At the DFT (r2SCAN) level, Nb3GaN (Cmcm) (-0.8% biaxial strain in the (001) plane) shows a near-Fermi-level density of states (DOS, window half-width ≈ 0.2 eV) of 0.470 states/eV per atom, a ΔE vs. the undeformed cell of 2.276 meV per atom and a mean in-plane stress σ_∥ (positive = tensile) of -3.191 GPa. At the rev-vdW-DF2 level, WTiTe4 (Cmm2) shows an E_f of -0.28 eV per atom. At the r²SCAN+rVV10 level, Zr2Co3Ni (R-3m) shows a near-Fermi-level density of states (DOS, window half-width ≈ 0.2 eV) of 1.206 states/eV per atom. At the DFT (r2SCAN) level, In2Ga5PBi6 (R3m) shows a near-Fermi-level density of states (DOS, window half-width ≈ 0.4 eV) of 0.120 states/eV per atom. According to OFR2, VFe6Ir (P4/mmm) (remark: doubtful: it includes the strain energy of another functional's geometry) has an E_f of -0.09 eV per atom. According to DFT (PBEsol), Ca4Zr3O10 (I4/mmm) (pressure: 4 GPa) has a computed energy gap of 3.09 eV. According to SevenNet-0 (machine-learned potential), InBPSb (P3m1) has an E_f of 0.19 eV per atom. At the vdW-DF-cx level, Li2ZnSi (F-43m) shows an isotropic aggregate V_P of 5.929 km s⁻¹, a shear sound speed (polycrystalline) of 3.776 km s⁻¹ and a θ_D from elastic constants of 515.3 K. According to DFT (PBEsol), Mn5Si3-type Y5Si3 has a volume of 23.8 Å^3/atom. According to r²SCAN+D3(BJ), C2H6Hg2O6Te2 (C2/c) (at 6 GPa) has a volume of 10.2 Å^3/atom. At the SevenNet-0 (machine-learned potential) level, LuV2O6 (C2/m) (remark: doubtful: it relaxed to a cell whose proportions differ from the given one's by over 8%) shows a bulk modulus B of 105 GPa. According to DFT (LDA), Hf2CN (P4/nmm) has a near-Fermi-level density of states (DOS, window half-width ≈ 0.4 eV) of 0.185 states/eV per atom.